Calculated properties

| Compound | Space group | System | Method | Total magnetic moment per atom [Bohr magnetons per atom] |
|---|---|---|---|---|
| manganese tetraboride | Immm, no. 71 | - | LDA | 0.09 |
| MnCoNbSi₂ | I4̄m2, no. 119 | lattice parameters set to MnCoZrSi₂ values | LDA | 0.00 |
| Pt4Ni5 | C2/m | spins ferromagnetic | v2-sregTM | 0.57 |
| Pd₆CoNi₂Sn₃ | C2/m, no. 12 | - | PBEsol | 0.11 |